At the LDA level, Cu in Fm-3m (at 3 GPa) shows a density of electronic states g(E) within roughly 0.2 eV on either side of the Fermi level of 0.285 states/eV per atom and a mean magnitude of the group velocity on the Fermi surface of 11.15 10⁵ m/s.

At the r²SCAN level, Ti3NbC4 in P-43m (+2% uniaxial strain along [110], other dimensions held) shows a density of electronic states g(E) within roughly 0.2 eV on either side of the Fermi level of 0.396 states/eV per atom.

According to GGA-PBE, Hf2Sn2PI in P4mm (remark: doubtful) has a density of electronic states g(E) within roughly 0.2 eV on either side of the Fermi level of 0.259 states/eV per atom.

According to optB88-vdW, CuPd2AuSn2 in P-3m1 (at 7.5 GPa) has a density of electronic states g(E) within roughly 0.2 eV on either side of the Fermi level of 0.246 states/eV per atom.

At the revPBE level, A15 Nb3Sb (remark: doubtful) shows a density of electronic states g(E) within roughly 0.2 eV on either side of the Fermi level of 0.484 states/eV per atom.

At the r²SCAN+D3(BJ) level, rubidium graphite (RbC8) in P6/mmm (ε_biax = -1.5% in the (0001) plane) (remark: doubtful) shows a density of electronic states g(E) within roughly 0.2 eV on either side of the Fermi level of 0.223 states/eV per atom.

According to LAK, InGaNSb in P3m1 has a density of electronic states g(E) within roughly 0.2 eV on either side of the Fermi level of 0.177 states/eV per atom.

At the PW91 level, Ni4AgCuSn2 in R-3m shows a density of electronic states g(E) within roughly 0.2 eV on either side of the Fermi level of 0.574 states/eV per atom.

According to GGA-PBEsol, B2 HfPt in Pm-3m has a density of electronic states g(E) within roughly 0.2 eV on either side of the Fermi level of 0.788 states/eV per atom, a mean magnitude of the group velocity on the Fermi surface of 6.240 10⁵ m/s, a modulus of rigidity (Hill average) of 33.13 GPa, a Young's modulus (Voigt–Reuss–Hill average) of 94.16 GPa, an elastic constant C11 of 221.6 GPa and an elastic constant C12 of 186.6 GPa.

At the LDA (VWN) level, Hf2CSi in Pmmn (at 3 GPa) shows a density of electronic states g(E) within roughly 0.2 eV on either side of the Fermi level of 0.256 states/eV per atom.

At the GGA-PBEsol level, iron platinum (FePt) in P-6m2 (at 8 GPa) shows a density of electronic states g(E) within roughly 0.2 eV on either side of the Fermi level of 0.742 states/eV per atom, a mean magnitude of the group velocity on the Fermi surface of 4.212 10⁵ m/s, a spin polarization near the Fermi level of -42.28 % and a maximum atom-resolved spin moment of 2.757 Bohr magnetons. Experiment gives FePt (chemically ordered) at ambient pressure an ordered moment of 2.8 μB (for Fe, neutron diffraction).

According to GGA-PBE, MoRe in Cmmm (at 16 GPa) has a density of electronic states g(E) within roughly 0.2 eV on either side of the Fermi level of 0.887 states/eV per atom, a mean magnitude of the group velocity on the Fermi surface of 7.232 10⁵ m/s and an enthalpy with the P3m1 phase taken as zero of -114.3 meV/atom.